DFT results

At the HSE06 ΔSCF on r2SCAN+rVV10 geometries level, an N atom (in a molecule with no bond to the surface; bonded to C and Ta) of intact adsorbed Ta(NtBu)(NEt2)3 on β-Si3N4(0001) with 6.0 NH2 and 6.0 NH per nm² (coverage 0.67 per nm²) (remark: not checked against measurements) shows a core-level N 1s binding-energy shift (relative to N bonded to C and Ta in gaseous Ta(NtBu)(NEt2)3) of -0.69 eV.
According to RPBE//rev-vdW-DF2, the reaction N2H4* → 2 NH2* on Ru(10-15) precovered with 1.8 PhEt per nm² (1.69 nm² cell, PhEt: ethylbenzene) (remark: any barrier to entering the layer is left out) has an energy of the transition state relative to the gas-phase reactant of -0.08 eV.
According to r2SCAN on r2SCAN+rVV10 geometries, a surface O atom (bonded to H and Si, and to Mn of the adsorbate; level with the adsorbate-free surface's top heavy atom) beside the adsorbed product of the step O-H* + Mn(EtCp)2 → O-Mn(EtCp)* + EtCpH on hydroxylated α-cristobalite SiO2(101) (single silanols, 4.9 OH/nm²) (areal coverage of 0.61 per square nanometer) (remark: the product may have lower forms) has a Bader charge of O (ground state) of -1.46 e and a Bader charge of O (with the core hole, counting its charge) of -0.90 e.
According to DFT-HSE06, Tc incorporated on the Ti sublattice (Tc_Ti) in rutile O2Ti (charge -2, spin 3/2, about Cs symmetry, nucleus: Ti with 6 O at 1.87 to 2.02 Å, 3.56 Å from the atom with the most spin) (remark: hardly checked against measurements for such a metal; this charge is never the stable one; much of the isotropic part may be the PAW potential's error; the orbital term is left out, and may be large) has an isotropic ⁴⁷Ti hyperfine coupling a of 0.33 MHz.
According to r2SCAN+rVV10//rev-vdW-DF2, the reaction Al(dmap)Cl2* → AlCl2* + dmap* on Al/Cu-terminated θ-CuAl2(101) (dmap: 1-dimethylamino-2-propoxide) (remark: this method puts whole depositions too far uphill) has a reaction energy (each species adsorbed separately) of 0.77 eV.
According to optB88-vdW//rev-vdW-DF2, N2O adsorbed on Ir(111) precovered with 2.5 Me-amd per nm² (1.61 nm² cell, Me-amd: N,N'-dimethylacetamidinate) (remark: the same calculation in rev-vdW-DF2 missed its lab check on clean surfaces) has an adsorption energy (negative if bound) of -1.14 eV.
According to HSE06 on r2SCAN geometries, an O atom (bonded to 2 Ga and 1 Zn; 2.62 Å from the defect) at interstitial H (charge -1; as a hydroxyl; nearest metals Zn at 2.2 Å, Zn at 2.5 Å, Ga at 2.7 Å, Ga at 2.8 Å and Ga at 3.0 Å) in amorphous Ga-Zn-O with Ga:Zn = 1:1 (remark: such values missed their lab check; a learned potential made the glass; metals trap two of the electrons) has a quadrupole coupling C_Q of ¹⁷O of 5.01 MHz.
At the harmonic transition-state theory on RPBE//rev-vdW-DF2 level, the reaction MoCp(CO)* → Mo(Cp)* + CO* on Mo(111) (remark: an adsorbate's ring lies on the surface, and has nearly left its metal) shows a log10 of the forward rate constant in s⁻¹ (200 °C) of 13.0, a log10 of the forward rate constant in s⁻¹ (300 °C) of 13.1 and a log10 of the forward rate constant in s⁻¹ (400 °C) of 13.1.
According to DFT-r2SCAN, Zr incorporated on the Mg sublattice (Zr_Mg) in MgO (spin state with total moment 0 μB for defect charge +2 and 1 μB for defect charge +1) (remark: such values missed their lab check) has an emission width at 0 K (hole capture at charge +1) of 0.73 eV.
At the DFT-r2SCAN level, a Zn atom (bonded to 4 O; 2.47 Å from the defect) at two interstitial H from a split H2 (charge 0; as one H on metal and a hydroxyl; the metals nearest to either H are Zn at 1.7 Å, In at 2.1 Å, Zn at 2.5 Å, Zn at 2.5 Å and In at 2.7 Å) in non-crystalline InGaZnO4 formed by cooling at 270 kelvin per picosecond (remark: such values missed their lab check; a learned potential made the glass) shows a quadrupole coupling C_Q of ⁶⁷Zn of -20.7 MHz and a field-gradient asymmetry η of 0.67.
According to r2SCAN+rVV10//rev-vdW-DF2, Rh(100) with adsorbed cyclo-CH2CH2CHCHCH (remark: the same calculation in rev-vdW-DF2 missed its lab check) has a formation energy (against CH4(g) and H2(g)) of 3.69 eV.
At the HSE06 on r2SCAN geometries level, interstitial F atom at the As-type core of a perfect 60-degree dislocation in AsGa in No. 216 (Burgers vector 1/2⟨110⟩, line along ⟨110⟩, glide plane (111), core structure: glide set, with a 5/7 ring and a single period, one defect per 16.0 Å of line) (remark: the same calculation in r2SCAN missed its lab check in Si; includes the potential of a charged line, which depends on the cell) shows a binding energy to the dislocation (positive if they attract, Fermi level 0.17 eV above the valence band) of 1.74 eV and a binding energy to the dislocation (positive if they attract, Fermi level 1.08 eV above the valence band) of 0.49 eV.
According to HSE06 on r2SCAN geometries, an O atom (bonded to 2 Ga and 2 Zn; 2.62 Å from the defect) at an O vacancy (charge +2; the missing O was bonded to 3 Ga and 1 Zn; nearest metals Ga at 2.4 Å, Ga at 2.4 Å, Ga at 2.5 Å, Zn at 2.7 Å and Zn at 3.0 Å) in amorphous Ga-Zn-O with Ga:Zn = 2:1 (remark: such values missed their lab check; a learned potential made the glass; includes a lasting rearrangement of the glass) has a quadrupole coupling C_Q of ¹⁷O of 4.87 MHz.
According to rev-vdW-DF2//r2SCAN+rVV10, the etch reaction SrF2(s) + 2 HNMe2(g) → Sr(NMe2)2(g) + 2 HF(g) of bulk solid phase of SrF2 in Fm-3m (remark: only r2SCAN+rVV10 has a lab check's verdict) has an overall reaction energy per atom removed of 7.50 eV.
At the DFT-HSE06 level, interstitial carbon close to the interface of Al2O3 with the (0001) face of 4H-SiC (3.6 Å into the 4H-SiC from interface 2, the C face, (000-1), of 4H-SiC against Al2O3, bonded to 1 C + 3 Si at charge +2, bonded to 1 C + 3 Si at charge -2) (remark: one site in one model; this method missed its lab check) shows an isotropic C-13 hyperfine coupling of the atom with the most spin (charge state -1) of 78.3 MHz.
At the ωB97X-D3(BJ) level, the gas-phase ligand-exchange reaction Ta(N(CH3)2)5 + SiH2Cl2 → Ta(N(CH3)2)4Cl + SiH2ClN(CH3)2 shows a transition-state entropy at 298 K and 1 bar (relative to the separated reactants, singlet path, step 2 of 2) of -234.4 J/(mol K) and a zero-point contribution to the transition-state enthalpy (relative to the separated reactants, singlet path, step 2 of 2) of 17.4 kJ/mol.
At the B3LYP-D4/C-PCM level, the aqueous reaction Hf(OH)3-NHHf(OH)3 + F⁻ (Hf–N cleavage, cluster model of an oxidized Hf nitride surface) (explicit solvation by 3 further H2O, 1 mol dm⁻³ etchant, mechanism in which the metal first coordinates the new ligand) (remark: this method missed its lab check; the metal has fewer neighbors than in many solids, so may react far more easily than its film; the metal may hold too few waters; ωB97M-V's barriers on metals are below measured ones; forms with a further bridge, which can be much lower, were left out) shows a Gibbs energy rise at 25 °C (between the two points that set ωB97M-V's barrier) of 53.3 kJ/mol.
According to LAK on r2SCAN geometries, In2O3:B (Ia-3, 6.25% of In sites, [B] = 1.9×10²¹ cm⁻³) (ordered neutral dopants, site CN = 6 (O neighbors), undoped-host lattice (r2SCAN), site sym. 1, w/o SOC) (remark: not checked against measurements; another form is close in energy, and other methods may prefer it) has a shift on doping of the lowest level into which the valence band edge splits of -0.006 eV, a spectral weight of the lowest level into which the valence band edge splits of 17 %, a shift on doping of the second-lowest level into which the valence band edge splits of 0.076 eV, a spectral weight of the second-lowest level into which the valence band edge splits of 37 %, a shift on doping of the third-lowest level into which the valence band edge splits of 0.337 eV and a spectral weight of the third-lowest level into which the valence band edge splits of 8 %.
At the DD-PBE0 on HSE06 geometries level, an Al–W defect pair (Al_Zr–W_Hf) in ordered Hf0.5Zr0.5O2 in No. 7 (polar orthorhombic phase, Hf and Zr in alternate (001) planes, charge -1, spin 1, about C1 symmetry, nucleus: Hf with 7 O at 2.05 to 2.25 Å, 3.53 Å from the atom with the most spin) shows a net spin on the atom (in its Voronoi cell) of 0.003 electrons.
At the DFT-PBEsol level, Ag-doped tetragonal (P42/nmc) HfO2 with Ag on 6.25% of cation sites and compensating vacancies on 4.69% of O sites (no applied stress, one SQS realization with cell contents Hf30Ag2O61) (remark: not checked against measurements; the tetragonal cell is distorted, and is tetragonal only on average) shows a shortest edge of the pseudocubic cell of 5.081 Å, a middle edge of the pseudocubic cell of 5.085 Å and a longest edge of the pseudocubic cell of 5.124 Å.
At the LC-ωPBE-D3(BJ)/SMD//B3LYP-D4 level, the wet hydrolysis step breaking the Si–C bond of SiF3–C6H5, a low-k film cluster model with or without prior plasma exposure (+3 explicit H2O, pure H2O, associative, not the lowest path found) (remark: this method missed its lab check) shows a Gibbs energy barrier at 25 °C (largest rise from the reactants or any minimum reached first) of 121.1 kJ/mol.
At the DFT-r2SCAN level, a Sc–Ti defect pair (Sc_Hf–Ti_Hf) in monoclinic HfO2 (charge -1, atom: Sc with 7 O at 2.06 to 2.31 Å, part of the defect) shows a Bader charge of Sc (ground state) of 2.11 e.
At the rev-vdW-DF2 level, the surface dissociation step SiFI2* + * → SiI2* + F* on Co/Si-terminated CoSi2(110) (remark: this method missed its lab check) shows an activation barrier from the adsorbed reactant of 0.81 eV.
According to LAK on r2SCAN geometries, an O atom (bonded to 1 In, 1 Ga and 2 Zn; 3.02 Å from the defect) at an O vacancy holding one H (charge -1; as H on metal; the missing O was bonded to 1 In and 3 Zn; nearest metals Zn at 2.0 Å, Zn at 2.2 Å, In at 2.2 Å, Zn at 2.4 Å and Zn at 3.2 Å) in amorphous In-Ga-Zn-O (In:Ga:Zn = 2:1:3) (remark: such values missed their lab check; a learned potential made the glass; it may ionize in a larger cell; metals trap two of the electrons, and in HSE06 such forms are almost never as stable as charge +1; the sign means little, as η is near 1) has a quadrupole coupling C_Q of ¹⁷O of -1.95 MHz.